Calculated properties

## zinc selenide (ZnSe), substitutional aluminum impurity at the zinc site, substituted fraction x = 1/16
PBEsol results
unit cell dimension a: 5.675 angstrom
average distance from the impurity site to the 4 nearest atoms: 2.435 angstrom
relative variation of the volume per atom: 1.923 %

## tetragonal TiNbC2 (#123)
SevenNet-l3i5 (machine-learned potential) results
volume per atom: 11 A^3/atom

## trigonal TaNbC (#156), (11-20) slab, film thickness 7.8 Å
PBEsol results
mean density of states in a window of roughly ±0.2 eV centred on E_F: 0.642 states/eV per atom

## monoclinic Ta3Nb4VN8 (#8), neutral vanadium on the niobium site (site 4 of 4), periodic cell with 32 atoms
r2SCAN results
mean density of states in a window of roughly ±0.4 eV centred on E_F: 0.101 states/eV per atom

## cubic K2TaNbO6 (#225), neutral potassium monovacancy, periodic cell with 30 atoms
PBEsol results
calculated widest band gap in the vicinity of the Fermi level: 1.747 eV
calculated E_LUMO − E_HOMO: 0.000 eV
experimental value: undoped KTa0.5Nb0.5O3 (alloy): band gap 3.6 eV

## monoclinic thorium tritelluride (ThTe3) (#11), nanosheet, 2-layer stack
HSE06 results
ionization energy: 5.9 eV

## orthorhombic InGa2N3 (#36)
PBE results
unit cell dimension a: 3.327 angstrom
length of lattice vector b: 17.52 angstrom
unit-cell parameter c: 5.386 angstrom

## monoclinic indium monoselenide, nanosheet, 2-layer stack
HSE06@PBE results
ionization energy: 5.8 eV

## VCr2O6 (P42/mnm), (001) surface, 4.3 Å film
PBEsol results
work function Φ: 4.6 eV

## chalcopyrite CuGaSe2 (I-42d), (110) surface, 8.0 Å film
rev-vdW-DF2 results
calculated VBM–CBM gap: 1.0 eV
experimental value: bulk CuGaSe2 (chalcopyrite, I-42d): band gap 1.67 eV

## ZnCd3Se2STe (Pm)
PBEsol+D3(BJ) results
remark: doubtful: it includes the strain energy of another functional's geometry
mixing enthalpy with respect to Pmm2 Cd4Se2STe and Pmm2 Zn4Se2STe: 5.109 meV/atom

## HfTi2CN2 (I4mm)
PBEsol results
calculated VBM–CBM gap: 0.0 eV

## monoclinic Ga3AlP2As2 (#8), (010) slab, film thickness 3.9 Å
PBEsol results
calculated VBM–CBM gap: 1.7 eV

## hexagonal MnCo (#187), (11-20) slab, film thickness 8.5 Å
r2SCAN results
remark: doubtful: it includes the strain energy of another functional's geometry
specific surface energy: 3.7 J m⁻²

## L10 NiPt (P4/mmm), (110) surface, 7.7 Å film
MEAM (force field) results
specific surface energy: 2.2 J m⁻²

## trigonal GaAlN2 (#156), (11-20) slab, film thickness 6.3 Å
HSE06@PBE results
ionization energy: 6.8 eV

## rhombohedral Mg2SnGeO6 (#146), neutral tin monovacancy, periodic cell with 40 atoms
PBE results
M_tot per cell: 4 μ_B
maximum spin magnetic moment on a single atom: 0.364 μ_B

## ZrGa2-type TiAl2, neutral carbon interstitial, Ti-rich limit, 36-atom supercell
SevenNet-l3i5 (machine-learned potential) results
formation energy: -0.1 eV

## B33 ZrNi, (001) slab, film thickness 4.0 Å
PBEsol results
work function Φ: 4.0 eV

## YSc2AlN4 (R3m), neutral N vacancy (next to 3 Sc and 3 Y), 32-atom cell, from the pure elements
PBEsol results
formation energy: 3.9 eV

## rhombohedral Mg2Hg2S3Se (#160)
r2SCAN results
volume per atom: 25 A^3/atom

## tetragonal BaCaMo2O8 (#82)
PBE results
remark: doubtful
directional harmonic mean hole mass ⟨1/m_h*⟩⁻¹: 2.513 m_0

## KNaTaNbO6 (R3m)
PBEsol results
formation energy: -2.6 eV per atom

## orthorhombic SnSiO4 (#65), substitutional indium impurity at the tin site, substituted fraction x = 1/4
LDA results
substitution energy E_sub: 2.0 eV